Task: estimate the DFT-PBEsol result for AlGa₂AuSc₃Ge₂ [Amm2].
Answer: formation energy from the elements -0.7 eV/atom

Q: What does DFT-r2SCAN give for AlCd₂ [P6̄2m] (at the lattice parameters of Ag₂Al) (remark: doubtful)?
A: The density of electronic states g(E) within roughly 0.2 eV on either side of the Fermi level is 0.416 states/eV per atom.

Task: estimate the DFT-PBEsol result for iron dicarbide (FeC₂) [Pnnm] (at the lattice parameters of FeN₂).
Answer: average nearest-neighbor distance 1.515 Å and average C-site bond length (first coordination sphere) 1.344 Å

Task: estimate the DFT-r2SCAN result for sodium selenide (Na₂Se) [P3̄m1].
Answer: frequency of the lowest Γ-point optical mode (negative values denote imaginary frequencies) 97.14 1/cm